Compound, Space group, Method, Theoretical E_gap [eV], measured
rock-salt indium nitride, -, LAK, 0.54, "InN (wurtzite, P63mc): band gap 0.7 eV (298 K, approximate)"
BaMg2Ge2, I4/mmm, HSE06, 0.00, -
MgIrZn, Imma, rSCAN, 0.00, -
Ni4InGe3, Im-3m, HSE06, 0.00, -